First-principles data

amorphous InGaZnO4 of low density (5.24 g/cm³), Zn atom (with a share of the trapped electrons; neighbours O at 1.92, 1.95 and 2.41 Å; nearest metal Ga at 2.57 Å; 1.67 Å from the defect) at an O vacancy (charge 0; the missing O was bonded to 1 In, 2 Ga and 1 Zn; nearest metals Zn at 1.7 Å, Ga at 1.8 Å, Ga at 1.9 Å, In at 2.5 Å and Zn at 3.7 Å)
functional: r2SCAN ΔSCF
remark: not checked against measurements; a learned potential made the glass
Zn 2p core-level shift (CLS) from the mean Zn binding energy in the pristine film: 0.09 eV